Computed values

H adatom on Si-precovered (13.0 per nm²), Si-terminated NiSi2(111), A = 1.15 nm²; rev-vdW-DF2; nearest surface Si distance from adsorbate H 1.50 Å